Computed values

Compound, System, Functional, Remark, (+1/-1) charge transition level above the a-InGaZn₄O₇ VBM [eV]
N on O's site near the interface of amorphous Al2O3 on amorphous InGaZn4O7, "0.0 Å into the amorphous Al2O3 from interface 1, at a site bonded to 2 Al + 2 Zn", HISS, one site in one model; not converged with the cell's size; the same calculation in HSE06 missed its lab check, 2.07